First-principles data

PET-OMat-S (machine-learned potential) gives hexagonal Ca₃Ag₃PSb₂ (P6̄2m, hexagonal) a c44 of 30.72 GPa, a VRH Poisson's ratio of 0.243, a polycrystalline P-wave velocity of 4.094 km/s, a polycrystalline transverse sound velocity of 2.386 km/s and a Debye temperature ΘD from the average sound velocity of 273.9 K.

PBEsol predicts that Ti substituting for Y (site 1 of 2) in hexagonal YGaO3 (P63cm) (1 in 6) (remark: doubtful: the moment doesn't fit the electron count, so bands are partly filled on this k-mesh) has a total spin magnetic moment of the cell of 0.812 μB and a maximum local spin moment of 0.565 μB.